Simulation summary

With r2SCAN, from the elastic constants, we obtain for K2HgBr4 (space group Fd-3m) a longitudinal elastic wave velocity of the polycrystalline aggregate of 2.45 km/s, a transverse elastic wave velocity v$_t$ of the polycrystalline material of 1.04 km/s and a Debye characteristic temperature from elastic data of 104 K. With PBEsol, from the elastic constants, we obtain for monoclinic AgZnVO$_4$ (space group Pc) a longitudinal elastic wave velocity of the polycrystalline aggregate of 3.80 km/s, a transverse elastic wave velocity v$_t$ of the polycrystalline material of 1.72 km/s and a Debye characteristic temperature from elastic data of 231 K. Calculations on Tl4BaSnTe4 (space group R-3m) with r2SCAN+rVV10, from the elastic constants yield a longitudinal elastic wave velocity of the polycrystalline aggregate of 2.39 km/s, a transverse elastic wave velocity v$_t$ of the polycrystalline material of 1.29 km/s and a Debye characteristic temperature from elastic data of 128 K. With r2SCAN+rVV10, from the elastic constants, we obtain for rhombohedral Pb$_2$Mg$_5$Se$_7$ (space group R$\bar{3}$m) a longitudinal elastic wave velocity of the polycrystalline aggregate of 4.48 km/s, a transverse elastic wave velocity v$_t$ of the polycrystalline material of 2.59 km/s and a Debye characteristic temperature from elastic data of 302 K. With r2SCAN+rVV10, from the elastic constants, we obtain for K2Te7 (space group R-3) a longitudinal elastic wave velocity of the polycrystalline aggregate of 2.63 km/s, a transverse elastic wave velocity v$_t$ of the polycrystalline material of 1.39 km/s and a Debye characteristic temperature from elastic data of 139 K. Calculations on cubic FeCo$_2$Be (space group Fm$\bar{3}$m) with PBEsol, from the elastic constants yield a longitudinal elastic wave velocity of the polycrystalline aggregate of 6.92 km/s, a transverse elastic wave velocity v$_t$ of the polycrystalline material of 3.84 km/s and a Debye characteristic temperature from elastic data of 588 K. Calculations on hexagonal CsPd$_2$Hg$_3$ (space group P6/mmm) with PBEsol, from the elastic constants yield a longitudinal elastic wave velocity of the polycrystalline aggregate of 2.70 km/s, a transverse elastic wave velocity v$_t$ of the polycrystalline material of 1.27 km/s and a Debye characteristic temperature from elastic data of 136 K. With PBE, from the elastic constants, we obtain for trigonal NaLaAu$_2$Si$_2$ (space group P$\bar{3}$m1) a longitudinal elastic wave velocity of the polycrystalline aggregate of 3.24 km/s, a transverse elastic wave velocity v$_t$ of the polycrystalline material of 1.84 km/s and a Debye characteristic temperature from elastic data of 208 K.